{"formula": "K3CdB5O10", "sg": "No. 14", "xc": "r2SCAN meta-GGA", "electron occupation of the 3p subshell per potassium atom": 6.0, "occupied K 3p band center relative to the valence band maximum [eV]": -11.47, "electron occupation of the 4d subshell per cadmium atom": 9.9, "occupied Cd 4d band center relative to the valence band maximum [eV]": -5.92, "electron occupation of the 2p subshell per boron atom": 1.1, "occupied B 2p band center relative to the valence band maximum [eV]": -4.77}